Q: What does r2SCAN+U+rVV10 shifted to the HSE06 gap give for MnAlCl$_{6}$ in C2?
A: The refractive index at 589 nm (at 36° from c) is 1.97, the refractive index at 589 nm (along b) is 2.07 and the refractive index at 589 nm (at 20° from a) is 2.36.

Task: estimate the r²SCAN result for W$_{2}$Rh$_{3}$Pt$_{3}$ in Pm.
Answer: states at the Fermi level 0.98 per eV per atom

Q: What does r²SCAN give for Y$_{2}$RuRhAl in Imm2?
A: The shear modulus is 37.8 GPa, the Young's modulus is 102 GPa, the Poisson ratio is 0.35, the density is 6.78 g/cm³, the hydrostatic bulk modulus is 114 GPa and the universal anisotropy index is 0.93.

Task: estimate the r2SCAN shifted to the HSE06 gap result for KGaH4 in P42/nmc.
Answer: onset of direct absorption at 1 per μm 6.07 eV, calculated onset above band gap 0.42 eV, onset of direct absorption at 10 per μm 6.29 eV, direct absorption at 589 nm 0.00 per μm and efficiency of an ideal solar cell 0.5 μm thick by direct absorption 0.0 %

Task: estimate the r²SCAN result for Ba2NiAsN in P4/mmm.
Answer: interband ε2 (3 eV) 7.0 and interband ε2 (5 eV) 5.4

Q: What does r2SCAN shifted to the HSE06 gap give for Zn3(PO4)2·H2O in P21/c?
A: The refractive index at 589 nm (along b) is 1.64, the refractive index at 589 nm (perpendicular to the ab plane) is 1.64 and the refractive index at 589 nm (along a) is 1.65.

Task: estimate the r²SCAN result for V$_{3}$Co$_{4}$B$_{7}$ in Cmcm.
Answer: volume 8.4 Å³/atom

Task: estimate the r²SCAN result for TiP-type HfAs.
Answer: field gradient Vzz (Hf) -8.20 ×10²¹ V/m², field gradient's asymmetry (Hf) 0.00, quadrupole coupling size (Hf) 668 MHz and highest NQR line (Hf) 143 MHz